Computed values

r²SCAN ΔSCF on r²SCAN+rVV10 geometries gives an N atom (bonded to 3 C; one of 2 alike) of intact adsorbed 1,3-dimethylimidazol-2-ylidene on SiO2 (amorphous, dried, strained and exposed Si, free OH: 1.4/nm²) (coverage 0.69 × 10¹⁴ cm⁻²) (remark: not checked against measurements; one small patch, and a learned potential made the glass; the surface is metastable, as it has a lower form) a core-level N 1s binding-energy shift (relative to N bonded to 3 C in gaseous IMe) of 1.66 eV, an initial-state part of the N 1s shift (relative to N bonded to 3 C in gaseous IMe) of 2.45 eV and a final-state (screening) part of the N 1s shift (relative to N bonded to 3 C in gaseous IMe) of -0.79 eV.
PBEsol ΔSCF on r²SCAN geometries predicts that the H-C pair (H_i–C_Si) in β-trisilicon tetranitride (charge -1, atom: N with 2 Si at 1.62 Å, 1.8 Å from the defect) (remark: such values missed their lab check) has a core-level N 1s binding-energy shift (relative to the same site in the perfect crystal) of -2.98 eV and a core-level N 1s binding-energy shift (relative to the mean over N's sites in the perfect crystal) of -3.27 eV.